Chevrel-phase LiMo6Se8 [#148]
functional: GFN1-xTB (tight binding)
density of states within about 0.4 eV of the Fermi level: 0.762 states/eV per atom

Zr7C3N4 [C2/m]
functional: DFT-PBE
density of states within about 0.4 eV of the Fermi level: 0.270 states/eV per atom

copper(II) oxide (CuO), 2D sheet
functional: DFT-r2SCAN
density of states within about 0.4 eV of the Fermi level: 0.423 states/eV per atom

HfZr3S8 [#123], at a pressure of 5 GPa
functional: DFT-PBEsol
density of states within about 0.4 eV of the Fermi level: 0.260 states/eV per atom

Fe3TlS3 [#176]
functional: PW91
density of states within about 0.4 eV of the Fermi level: 0.520 states/eV per atom
spin polarisation near the Fermi level: 9.25 %
largest spin moment on one atom: 1.956 μB

HfW5N6 [#12]
functional: DFT-PBE
density of states within about 0.4 eV of the Fermi level: 0.422 states/eV per atom

YInGaSb3 [#12]
functional: DFT-PBE
density of states within about 0.4 eV of the Fermi level: 0.540 states/eV per atom

Nb3W3Co6Cu [#8]
functional: DFT-PBEsol
density of states within about 0.4 eV of the Fermi level: 1.146 states/eV per atom
spin polarisation near the Fermi level: -0.24 %
largest spin moment on one atom: 0.066 μB